Simulation summary

monoclinic tritin octafluoride (P2$_1$/c, monoclinic) was studied in G0W0 with the Bethe-Salpeter equation (from r2SCAN), where its lowest G₀W₀-BSE excitation energy at Q = 0 equals 5.47 eV and its calculated E$_b$ of the optical-gap exciton equals 0.91 eV.
Within G0W0 with the Bethe-Salpeter equation (from r2SCAN), trigonal Bi$_2$SrO$_6$ (P$\bar{3}$1m, trigonal) is found to have a lowest G₀W₀-BSE excitation energy at Q = 0 of 2.94 eV and a calculated E$_b$ of the optical-gap exciton of 0.39 eV.
SrCd2Cl6 (P-31m) was studied in G0W0 with the Bethe-Salpeter equation (from r2SCAN), where its lowest G₀W₀-BSE excitation energy at Q = 0 equals 5.96 eV and its calculated E$_b$ of the optical-gap exciton equals 0.84 eV.
Within G0W0 with the Bethe-Salpeter equation (from r2SCAN), orthorhombic strontium orthoplumbate (Pbam, orthorhombic) is found to have a lowest G₀W₀-BSE excitation energy at Q = 0 of 2.86 eV and a calculated E$_b$ of the optical-gap exciton of 0.34 eV.
Within G0W0 with the Wannier-Mott model (from r2SCAN), Zr2N2S (P63/mmc) (remark: with the binding by the Wannier-Mott model) is found to have a lowest G₀W₀-BSE excitation energy at Q = 0 of 2.55 eV.
Within G0W0 with the Bethe-Salpeter equation (from r2SCAN), orthorhombic SnIn$_2$O$_5$ (Cmcm, orthorhombic) is found to have a lowest G₀W₀-BSE excitation energy at Q = 0 of 3.31 eV and a calculated E$_b$ of the optical-gap exciton of 0.24 eV.
Within G0W0 with the Bethe-Salpeter equation (from r2SCAN), orthorhombic CeCa$_2$O$_4$ (Pbam, orthorhombic) is found to have a lowest G₀W₀-BSE excitation energy at Q = 0 of 3.69 eV and a calculated E$_b$ of the optical-gap exciton of 1.65 eV.
Within G0W0 with the Bethe-Salpeter equation (from r2SCAN), trigonal ZrGe$_2$O$_6$ (P$\bar{3}$1m, trigonal) is found to have a lowest G₀W₀-BSE excitation energy at Q = 0 of 5.38 eV and a calculated E$_b$ of the optical-gap exciton of 0.73 eV.
ilmenite sodium bismuthate was studied in G0W0 with the Bethe-Salpeter equation (from r2SCAN), where its lowest G₀W₀-BSE excitation energy at Q = 0 equals 2.90 eV and its calculated E$_b$ of the optical-gap exciton equals 0.46 eV.
Within G0W0 with the Wannier-Mott model (from r2SCAN), AgRhS2 (P21/m) (remark: with the binding by the Wannier-Mott model) is found to have a lowest G₀W₀-BSE excitation energy at Q = 0 of 1.56 eV.
tetragonal lithium calcium silicate (I$\bar{4}$2m, tetragonal) was studied in G0W0 with the Bethe-Salpeter equation (from r2SCAN), where its lowest G₀W₀-BSE excitation energy at Q = 0 equals 8.27 eV and its calculated E$_b$ of the optical-gap exciton equals 0.82 eV.
Within G0W0 with the Bethe-Salpeter equation (from r2SCAN), PbSb2O6-type SrSb2O6 (P-31m) is found to have a lowest G₀W₀-BSE excitation energy at Q = 0 of 5.32 eV and a calculated E$_b$ of the optical-gap exciton of 0.58 eV.
Within G0W0 with the Bethe-Salpeter equation (from r2SCAN), trigonal SnTi$_2$O$_6$ (P$\bar{3}$1m, trigonal) is found to have a lowest G₀W₀-BSE excitation energy at Q = 0 of 3.68 eV and a calculated E$_b$ of the optical-gap exciton of 0.42 eV.
Within G0W0 with the Bethe-Salpeter equation (from r2SCAN), cubic strontium titanate is found to have a lowest G₀W₀-BSE excitation energy at Q = 0 of 3.85 eV and a calculated E$_b$ of the optical-gap exciton of 0.23 eV.
Within G0W0 with the Bethe-Salpeter equation (from r2SCAN), orthorhombic NaNdC$_2$O$_6$ (Pmc2$_1$, orthorhombic) (remark: 4f levels left out) is found to have a lowest G₀W₀-BSE excitation energy at Q = 0 of 6.03 eV and a calculated E$_b$ of the optical-gap exciton of 2.30 eV.
Within G0W0 with the Bethe-Salpeter equation (from r2SCAN), orthorhombic zinc borate phosphate (Pna2$_1$, orthorhombic) is found to have a lowest G₀W₀-BSE excitation energy at Q = 0 of 5.89 eV and a calculated E$_b$ of the optical-gap exciton of 0.51 eV.
Mo2Te3Se (P3m1) was studied in G0W0 with the Wannier-Mott model (from r2SCAN) (remark: with the binding by the Wannier-Mott model), where its lowest G₀W₀-BSE excitation energy at Q = 0 equals 1.00 eV.
tetragonal zinc cyanamide (I$\bar{4}$2d, tetragonal) was studied in G0W0 with the Bethe-Salpeter equation (from r2SCAN), where its lowest G₀W₀-BSE excitation energy at Q = 0 equals 5.33 eV and its calculated E$_b$ of the optical-gap exciton equals 0.77 eV.
Within G0W0 with the Bethe-Salpeter equation (from r2SCAN), ilmenite-type magnesium metastannate (R$\bar{3}$, rhombohedral) is found to have a lowest G₀W₀-BSE excitation energy at Q = 0 of 5.30 eV and a calculated E$_b$ of the optical-gap exciton of 0.35 eV.